First-principles data

Compound & Space group & Case & Functional & Remark & Result \\
\hline
ordered Sr0.5Ca0.5O & P4/mmm & F-on-O substitution (F(O)) (next to 2 Ca and 4 Sr), 1 out of 16 & r2SCAN & doubtful: the moment doesn't fit the electron count, so bands are partly filled on this k-mesh & net spin magnetization integrated over the cell 0.765 Bohr magnetons; largest atomic spin magnetic moment 0.030 Bohr magnetons \\
ordered HgS0.6Se0.4 & C2 & (100)-oriented surface, slab thickness = 18.9 Å & r2SCAN & - & VBM depth below vacuum 5.91 eV \\
PtRhSi & F-43m & - & MS-PBEl & - & electronic DOS in a window of about ±0.4 eV centered on the Fermi energy 0.308 states/eV per atom \\
Al5AsTe2Se2 & Immm & - & HSE06 & doubtful: the cell and its end members may not have kept one structure & energy of mixing ΔE_mix (reference states: Al5AsSe4 and Al5AsTe4, both in space group Immm) 14.27 meV atom⁻¹ \\
Hf5NiSb3 & P63/mcm & neutral N interstitial, 36-atom cell & PBEsol & - & electronic DOS in a window of about ±0.4 eV centered on the Fermi energy 0.578 states/eV per atom \\
RuCs2O2Cl4 & I4/mmm & (100)-oriented surface, slab thickness = 7.2 Å & HSE06 & - & mean nearest-neighbor separation 2.342 Å; separation of the film's two opposite outermost atomic planes 6.632 Å; minimum atomic pair distance r_min 1.690 Å \\
MnLi2Br5 & Cm & Co-on-Mn substitution (Co(Mn)), 1 out of 4 & r2SCAN & - & substitution energy 2.22 eV \\
Al8Rh & I4/mmm & (100)-oriented surface, slab thickness = 12.6 Å & WC & - & electronic DOS in a window of about ±0.2 eV centered on the Fermi energy 0.456 states/eV per atom \\
Cd2HgZnTe4 & Pmm2 & neutral Cd-on-Zn antisite, 32-atom cell, from the pure elements & HSE06 & doubtful: it includes the strain energy of another functional's geometry & E_form 0.04 eV \\
Mg4HfAg5 & P4/mmm & (101) surface, 6.3 Å film & HSE06 & - & electronic DOS in a window of about ±0.2 eV centered on the Fermi energy 0.433 states/eV per atom \\
Ag3AsS4 & Pmn2_1 & - & revTPSS & doubtful: it includes the strain energy of another functional's geometry & formation energy 0.02 eV/atom \\
BaPt3 & R-3m & (10-10) surface, 6.6 Å film & HSE12s & - & calculated energy band gap 0.00 eV \\
ordered PbZr0.5Ti0.5O3 & Cm & N-on-O substitution (N(O)) (next to 2 Zr), 1 out of 18 & AM05 & - & calculated largest E_g near the Fermi energy 1.924 eV; calculated energy gap between occupied and unoccupied states 0.000 eV \\
KBS2 & R-3c & (10-11)-oriented surface, slab thickness = 10.7 Å & r2SCAN & - & calculated smallest valence-to-conduction band gap at the same k-point 2.798 eV \\
PdAu3Ag5Sn3 & P3m1 & In substituting for Pd, 1 in 4 & r2SCAN & - & cell length a 3.077 Å; lattice parameter c 28.38 Å; avg. dopant–NN distance (12 neighbors) 3.032 Å; lattice volume change on a per-atom basis 0.585 % \\
V2Sr2O7 & C2/m & (110)-oriented surface, slab thickness = 17.6 Å & CHGNet 0.3.0 (machine-learned potential) & - & surface formation energy 0.42 J m⁻² \\
AlNi7 & I4/mmm & (100)-oriented surface, slab thickness = 3.5 Å & r2SCAN+rVV10 & - & total magnetic moment per atom 0.55 Bohr magnetons per atom \\
As2SSe2 & R-3m & - & LDA & doubtful: it includes the strain energy of another functional's geometry & formation energy -0.17 eV/atom \\
ordered Ga0.5Al1.5NP & Cm & - & PBEsol+D3(BJ) & - & calculated energy gap between occupied and unoccupied states 0.000 eV \\
Al8CuWTi2 & Amm2 & Hg-on-Al substitution (Hg(Al)) (next to 6 Al, 2 Cu, 2 Ti and 2 W), 1 out of 24 & HSE06 & doubtful: it includes the strain energy of another functional's geometry & substitution energy 0.80 eV \\
ordered Cu2HgSiS2Te1.5Se0.5 & P1 & - & PBEsol & - & mean atomic volume 22.2 Å³ per atom \\
GaCaBa & P4/nmm & neutral interstitial O atom (O(i)), pure-element reservoirs, 24-atom supercell & PBEsol & - & E_form -4.99 eV \\
BaSO4 & Pnma & (001)-oriented surface, slab thickness = 3.6 Å & PBEsol & - & VBM depth below vacuum 6.43 eV \\
ordered Hf1.5Ti2.5Zn & Amm2 & - & r2SCAN & - & density 8.283 g/cc; mean nearest-neighbor separation 2.853 Å; cell length a 4.318 Å; lattice parameter b 4.308 Å; lattice parameter c 19.52 Å; mean nearest-neighbour (NN) distance of titanium for a coordination number of 12 2.976 Å \\